Simulation summary

- amorphous InGaZnO4, O atom (bonded to 2 In, 1 Ga and 1 Zn; 3.19 Å from the defect) at an O vacancy holding two H (charge 0; as two H on metals; the missing O was bonded to 1 In and 2 Ga; nearest metals Ga at 2.0 Å, Ga at 2.0 Å, In at 2.4 Å, Zn at 2.9 Å and Zn at 3.0 Å): HSE06 on r2SCAN geometries (remark: such values missed their lab check; a learned potential made the glass) ¹⁷O QCC (C_Q) -1.80 MHz